Task: estimate the r2SCAN result for palladium(IV) oxide (Pnnm, no. 58).
Answer: polaron mass for electrons 1.9 mₑ and m* (hole polaron) 1.5 mₑ

Task: estimate the r2SCAN + SOC result for free holes in scandium dihydrogen phosphate (R3c, no. 161) (remark: The holes are so heavy that they may hop rather than move in bands, which the calculation assumes).
Answer: (S²σ/τ)_max at T = 300 K 5.5 ×10¹⁰ W/(m K² s), (S²σ/τ)_max at T = 600 K 6.2 ×10¹⁰ W/(m K² s) and (S²σ/τ)_max at T = 900 K 6.0 ×10¹⁰ W/(m K² s)

Task: estimate the r2SCAN result for a neutral vacancy on the aluminum sublattice in Heusler Ni₂MnAl (Al-rich chemical potentials) (remark: ends as Ni on Al's site beside a vacancy of Ni).
Answer: net magnetic moment change Δμ 1.1 μB

Q: What does r2SCAN+rVV10 give for Fm-3m PbTe(100)/Fd-3m ZnAl₂S₄(100)?
A: The ideal work of separation is 0.54 J m-2, the shortest distance across the interface is 2.51 Å and the interface dipole potential step ΔV is -0.35 eV.